Computed values

cyclo[C(CH(CH₃)₂)CHCH₂C(CH₃)CHCH] adsorbate on the (10-11) surface of ruthenium; rev-vdW-DF2; shortest bond from adsorbate C to surface Ru: 2.16 Å; longest C-C bond length within the adsorbate: 1.54 Å